Calculated properties

| Compound | Symmetry | Method | EFG V_zz (O) [×10²¹ V/m²] | Asymmetry parameter η of the O EFG tensor | Magnitude of the O quadrupole coupling constant [MHz] | Position of the highest-frequency peak in the oxygen NQR spectrum [MHz] |
|---|---|---|---|---|---|---|
| triclinic prilocaine | P-1 | r2SCAN+rVV10 | -14.7 | 0.38 | 9.08 | 2.65 |